Simulation summary

formula	case	method	new Fe-N bond length in the product [angstrom]
β-Si3N4(0001) with mixed NH2 (6.0 per nm²) and NH (6.0 per nm²) termination	reaction N-H* + FeCp2 → N-Fe(C5H5)* + CpH (first ligand exchange), surface supercell of 1.50 nm²	r2SCAN+rVV10	1.85